Calculated properties

According to r2SCAN-D4/SMD//B3LYP-D4 with no outer waters, the substitution equilibrium [In(H2O)6]³⁺ + Cl⁻ ⇄ [InCl(H2O)5]²⁺ + H2O in aqueous medium (remark: the same calculation in ωB97M-V/SMD missed its lab check; the method's mean absolute error on like measurements is 8.8 log units) has a log10 of the stability constant at 25 °C of 14.7.
According to r2SCAN-D4/SMD//B3LYP-D4 with no outer waters, the complexation equilibrium [In(HO2)2(H2O)5]⁺ + HO2⁻ ⇄ [In(HO2)3(H2O)3] + 2 H2O in water (ligand, in any protonation state: peroxide) (remark: the same calculation in ωB97M-V/SMD missed its lab check; the method's mean absolute error on like measurements is 8.8 log units) has a log10 of the stability constant at 25 °C of 15.9.
At the r2SCAN-D4/SMD//B3LYP-D4 with no outer waters level, the reaction [Cu(C3H4N2)(H2O)2]⁺ + C3H4N2 ⇌ [Cu(C3H4N2)2]⁺ + 2 H2O in water (ligand, in any protonation state: imidazole) (remark: the same calculation in ωB97M-V/SMD missed its lab check; the method's mean absolute error on like measurements is 8.8 log units) shows a log10 of the stability constant at 25 °C of 7.8.
At the ωB97M-V/C-PCM//B3LYP-D4 with no outer waters level, the reaction [Pt(H2O)4]²⁺ + C6H5N3 ⇌ [Pt(C6H5N3)(H2O)3]²⁺ + H2O in aqueous solution (ligand, in any protonation state: benzotriazole) (remark: the same calculation in ωB97M-V/SMD missed its lab check) shows a log10 of the stability constant at 25 °C of 13.9.